First-principles data

Formula & Case & Theory & Remark & ¹⁷O QCC (C_Q) [MHz] & EFG asymmetry parameter η \\
\hline
amorphous In-Ga-Zn oxide (In:Ga:Zn = 3:2:1) & O atom (bonded to 3 In; 3.12 Å from the defect) at an O vacancy holding one H (charge +1; as H on metal; the missing O was bonded to 2 In and 2 Ga; nearest metals Ga at 1.8 Å, Ga at 2.1 Å, In at 2.5 Å, In at 2.6 Å and In at 3.6 Å) & r²SCAN & such values missed their lab check; a learned potential made the glass & 6.53 & 0.29 \\